Calculated properties

compound & symmetry & functional & net spin moment [μ_B/atom] \\
\hline
CrRh$_2$Te$_4$ & C2/m & r²SCAN & 0.00 \\